compound & system & method & result \\
\hline
reactant-side complex on the gas-phase pathway from HfI$_{4}$ + Si(OH)(CH$_{3}$)(OSiH$_{3}$)$_{2}$ to Hf(OSi(CH$_{3}$)(OSiH$_{3}$)$_{2}$)I3 + HI & singlet; second reactant: a molecular model of a silanol beside a methyl; surface modeled: a low-k organosilicate & ωB97X-D3(BJ) & molar entropy at 298 K and 1 bar referenced to the isolated reactants -212.4 J/(mol K); Hf–O distance for the extra bond between the two reactants 2.33 angstrom; Mayer bond index of the additional Hf–O bond joining the two reactants 0.29; overall charge on the first reactant's atoms by Hirshfeld (stockholder) partitioning -0.24 e \\
{Ir(acac)(CO), HBr} reactant complex of the gas-phase oxidative addition giving IrH(acac)Br(CO) & singlet; acac: acetylacetonate & ωB97X-D3(BJ) & molar entropy at 298 K and 1 bar referenced to the isolated reactants -142.3 J/(mol K); overall charge on the first reactant's atoms by Hirshfeld (stockholder) partitioning -0.25 e \\